Calculated properties

Compound  System  Theory  Remark  Mean nearest-neighbor distance of Mg [Å]  Displacement of Mg from the lattice site [Å]  Mean nearest-neighbor distance of the replaced atom in the undoped host [Å]
bulk AlP (F-43m) in which 3.12% of the aluminum sites are occupied by magnesium (impurity density 7.6×10²⁰ cm⁻³)  neutral dopants in a periodic supercell, lattice constants fixed at the undoped r2SCAN values, -43m site symmetry  r2SCAN  not checked against measurements  2.486  0.00  2.372